Calculated properties

formula & symmetry & case & functional & remark & result \\
\hline
As7 P5 Ru3 & #1 & - & DFT-PBEsol & doubtful & average high-frequency dielectric constant 20.80; mean long-wavelength refractive index 4.561 \\
Al2 Cu1 I1 Se3 & #8 & at p = 2 GPa & r2SCAN+D3(BJ) & - & average high-frequency dielectric constant 5.918; mean long-wavelength refractive index 2.433 \\
Br2 Fr1 Tl1 & #166 & - & DFT-PBEsol & - & average high-frequency dielectric constant 3.667; mean long-wavelength refractive index 1.915; birefringence n$_{∥}$ − n$_{⊥}$ relative to the optic axis -0.061 \\
Be1 Mg3 S3 Se1 & #8 & - & DFT-r2SCAN & - & average high-frequency dielectric constant 4.187; mean long-wavelength refractive index 2.046 \\